Computed values

formula; space group; method; result
Cs2LaLuS4; P-3m1; DFT (r2SCAN); electronic permittivity 4.62
orthorhombic Ba3Ga2N4; #52; DFT (r2SCAN); "electronic permittivity 6.36; lowest optical vibration at Γ 27 cm⁻¹; highest vibration at Γ, with the longitudinal shift 611 cm⁻¹"
orthorhombic magnesium tetraboride; #62; DFT (r2SCAN); "electronic permittivity 10.54; lowest optical vibration at Γ 92 cm⁻¹; highest vibration at Γ, with the longitudinal shift 1135 cm⁻¹"
TeCl2; P21/m; DFT (r2SCAN); electronic permittivity 7.68
orthorhombic K7Na3Cl10; #65; DFT (r2SCAN); "electronic permittivity 2.29; lowest optical vibration 21 cm⁻¹; highest vibration at Γ, with the longitudinal shift 231 cm⁻¹; frequency of Na in step with its own copies 95 cm⁻¹"
monoclinic VO2(ClO2); #5; DFT (r2SCAN); "electronic permittivity 4.43; lowest optical vibration at Γ 52 cm⁻¹; highest vibration at Γ, with the longitudinal shift 1046 cm⁻¹; total width of the hyperbolic ranges 728 cm⁻¹; lowest polar vibration 52 cm⁻¹"
tetragonal CsAuS2; #127; DFT (r2SCAN); electronic permittivity 5.75
CaZn(SCN)4; I-4; DFT (r2SCAN); "electronic permittivity 3.13; lowest optical vibration at Γ 64 cm⁻¹; highest vibration at Γ, with the longitudinal shift 2204 cm⁻¹"
monoclinic DySc(BO3)2; #5; DFT (r2SCAN); "electronic permittivity 3.37; lowest optical vibration at Γ 31 cm⁻¹; highest vibration at Γ, with the longitudinal shift 1426 cm⁻¹"
orthorhombic Hf2SiO6; #44; DFT (r2SCAN); "electronic permittivity 4.12; lowest optical vibration at Γ 106 cm⁻¹; highest vibration at Γ, with the longitudinal shift 1028 cm⁻¹; mean frequency of the polar vibrations 258 cm⁻¹"
cubic Na2CaGeO4; #198; DFT (r2SCAN); "electronic permittivity 2.83; lowest optical vibration -94 cm⁻¹; highest vibration at Γ, with the longitudinal shift 867 cm⁻¹"
Li4BN2(N3); P2/m; DFT (r2SCAN); "electronic permittivity 3.00; lowest optical vibration at Γ 142 cm⁻¹; highest vibration at Γ, with the longitudinal shift 2219 cm⁻¹"